DFT results

binary-encounter-Bethe (BEB) theory on Hartree-Fock orbitals with an ωB97M-V threshold run on gaseous BH2Et, name: ethylborane (remark: not checked against measurements) finished: total EI cross section (100 eV) = 7.96 Å², total EI cross section (200 eV) = 6.22 Å², total EI cross section (500 eV) = 3.60 Å², total EI cross section (1000 eV) = 2.17 Å²
binary-encounter-Bethe (BEB) theory on Hartree-Fock orbitals with an ωB97M-V threshold run on gaseous PH2(CF3), name: (trifluoromethyl)phosphine (remark: not checked against measurements) finished: total EI cross section (100 eV) = 7.74 Å², total EI cross section (200 eV) = 6.74 Å², total EI cross section (500 eV) = 4.29 Å², total EI cross section (1000 eV) = 2.69 Å²
binary-encounter-Bethe (BEB) theory on Hartree-Fock orbitals with an ωB97M-V threshold run on gaseous RhO(OH)2, name: dihydroxooxorhodium (remark: not checked against measurements; Hartree-Fock's electronic state may differ from DFT's) finished: total EI cross section (100 eV) = 9.00 Å², total EI cross section (200 eV) = 7.91 Å², total EI cross section (500 eV) = 5.05 Å², total EI cross section (1000 eV) = 3.17 Å²
binary-encounter-Bethe (BEB) theory on Hartree-Fock orbitals with an ωB97M-V threshold run on gaseous TiOCl2, name: dichlorooxotitanium (remark: not checked against measurements; Hartree-Fock's electronic state may differ from DFT's) finished: total EI cross section (100 eV) = 9.93 Å², total EI cross section (200 eV) = 8.06 Å², total EI cross section (500 eV) = 4.82 Å², total EI cross section (1000 eV) = 2.95 Å²
binary-encounter-Bethe (BEB) theory on Hartree-Fock orbitals with an ωB97M-V threshold run on gaseous GeCl3(OiPr), name: trichloro(isopropoxy)germane (remark: not checked against measurements) finished: total EI cross section (100 eV) = 19.7 Å², total EI cross section (200 eV) = 15.7 Å², total EI cross section (500 eV) = 9.18 Å², total EI cross section (1000 eV) = 5.55 Å²
binary-encounter-Bethe (BEB) theory on Hartree-Fock orbitals with an ωB97M-V threshold run on gaseous SiF2, name: silicon difluoride (remark: not checked against measurements) finished: total EI cross section (100 eV) = 4.47 Å², total EI cross section (200 eV) = 3.90 Å², total EI cross section (500 eV) = 2.49 Å², total EI cross section (1000 eV) = 1.57 Å²
binary-encounter-Bethe (BEB) theory on Hartree-Fock orbitals with an ωB97M-V threshold run on gaseous Si(CF3)3, name: tris(trifluoromethyl)silicon (remark: not checked against measurements) finished: total EI cross section (100 eV) = 14.1 Å², total EI cross section (200 eV) = 13.3 Å², total EI cross section (500 eV) = 8.94 Å², total EI cross section (1000 eV) = 5.75 Å²
binary-encounter-Bethe (BEB) theory on Hartree-Fock orbitals with an ωB97M-V threshold run on gaseous PdCl2, name: palladium dichloride (remark: not checked against measurements; Hartree-Fock's electronic state may differ from DFT's) finished: total EI cross section (100 eV) = 10.1 Å², total EI cross section (200 eV) = 8.13 Å², total EI cross section (500 eV) = 4.86 Å², total EI cross section (1000 eV) = 2.98 Å²